DFT results

formula & system & method & remark & minimum O(molecule)–Al(surface) distance [Å] & z-position of the precursor Mo relative to the top heavy atom of the undisturbed layer [Å] & Bader charge of the adsorbate [e] \\
\hline
amorphous Al₂O₃ surface with an OH density of 7.2 nm⁻² & Mo(CO)6 adsorbed on a full inhibitor layer of iodoethane (bound by EtI + H* → C2H5* + HI; 4.5 per nm²), 1.11 nm² of surface per supercell & r2SCAN+rVV10 & one patch of a glass that a learned potential made; the slab has a lower form & 3.50 & 1.1 & -0.03 \\